* clean monoclinic HfO2(-111) slab, Zr atom (in Cl3Zr; bonded to 3 Cl, and to 2 O of the surface) of the adsorbed product of the step ZrCl4 → ZrCl3* + Cl*, surface coverage 0.76 nm⁻²: r²SCAN+rVV10 (remark: the product may have lower forms) smallest bonded Zr–Cl distance 2.36 Å, largest bond length d(Zr–Cl) 2.46 Å, distance from Zr to the nearest surface O atom 1.95 Å, maximum Zr–O bond distance to the substrate 2.22 Å, vertical offset Δz from the highest non-H atom of the pre-adsorption surface 1.2 Å